Computed values

N-terminated diamond(001)/Ni₂Si interface / r2SCAN / specific interface energy γi 3.69 J/m²
Mo(110)–Na₂O(111) (antifluorite type) interface / r²SCAN+rVV10 with HSE06 band edges / ΦBn 2.43 eV
Fd-3m Ag₂MoO₄(110) on a P-4m2 Ga₂AsP(100) [zincblende (110)] substrate / r²SCAN+rVV10 with HSE06 band edges / valence-band offset (film minus the substrate) -1.74 eV / conduction-band offset (film minus the substrate) -0.01 eV
Imma MgB₇(001)/P-3m1 TiS₂(0001) stack / r²SCAN+rVV10 / interfacial work of separation 1.43 J/m² / minimum atom–atom distance between film and substrate 1.85 Å / interface dipole -1.92 eV